First-principles data

* CaPb2S3 in Immm: r²SCAN+rVV10 shear elastic modulus 34 GPa, Young's modulus (Y) 85 GPa
* GaAsO4 in Imma: r²SCAN+rVV10 shear elastic modulus 70 GPa, Young's modulus (Y) 174 GPa
* Li2Mg3BeIn2Te8 in P1: r²SCAN+rVV10 shear elastic modulus 14 GPa, Young's modulus (Y) 37 GPa
* ZrCu4Ag in No. 216: r²SCAN shear elastic modulus 69 GPa, Young's modulus (Y) 180 GPa
* CoTa2F12·2H2O in No. 2: r²SCAN+U+rVV10 shear elastic modulus 11 GPa, Young's modulus (Y) 27 GPa
* BeMo2O4 in No. 62: r²SCAN+U shear elastic modulus 82 GPa, Young's modulus (Y) 215 GPa
* Zr3TaN4 in No. 221: r²SCAN+rVV10 shear elastic modulus 160 GPa, Young's modulus (Y) 405 GPa
* NiPt2Si3 in No. 62: r²SCAN shear elastic modulus 86 GPa, Young's modulus (Y) 223 GPa
* Ba2La3AsSe2S2 in I4/mmm: GGA-PBEsol shear elastic modulus 34 GPa, Young's modulus (Y) 85 GPa
* KSr2Ir6Si6 in No. 69: r²SCAN shear elastic modulus 82 GPa, Young's modulus (Y) 191 GPa
* Hf3Si3As2Te in P4/nmm: r²SCAN shear elastic modulus 51 GPa, Young's modulus (Y) 121 GPa
* MgMo3Te4 in No. 2: r²SCAN shear elastic modulus 27 GPa, Young's modulus (Y) 68 GPa
* Li7AgGa8Te16 in P-4: r²SCAN shear elastic modulus 15 GPa, Young's modulus (Y) 39 GPa
* Ba2PdO2Cl2 in No. 139: r²SCAN+rVV10 shear elastic modulus 33 GPa, Young's modulus (Y) 86 GPa
* Al4BiSb3 in No. 121: r²SCAN shear elastic modulus 31 GPa, Young's modulus (Y) 78 GPa
* Al2Ti4N3 in No. 164: r²SCAN shear elastic modulus 104 GPa, Young's modulus (Y) 263 GPa